{"compound": "face-centered cubic Pt(100) on zircon-type ZrSiO4(110)", "method": "r²SCAN+rVV10", "remark": "this method failed a lab check: work of separation", "work of separation [J/m²]": 1.04}
{"compound": "orthorhombic MoO3(100) on orthorhombic Al2TiO5(010)", "method": "r²SCAN+rVV10", "work of separation [J/m²]": 0.253, "shortest distance across [Å]": 2.65, "interface dipole [eV]": 0.0138}
{"compound": "cubic Ir(100) on WC-type ZrTe(10-10)", "method": "r²SCAN+rVV10", "work of separation [J/m²]": 2.39, "shortest distance across [Å]": 2.62, "contact potential [eV]": 1.06}
{"compound": "Pm-3m HfRu(110) on P42/mnm ZnF2(110), fit 4", "method": "r²SCAN+rVV10", "remark": "this method failed a lab check: work of separation", "work of separation [J/m²]": 1.61}